Simulation summary

| Formula | Symmetry | Case | Theory | Calculated minimum direct energy gap [eV] |
|---|---|---|---|---|
| Sr₂AlNbO₆ | I4/m, #87 | uniaxially strained by -1.2% along [110] | DSH+SOC | 5.803 |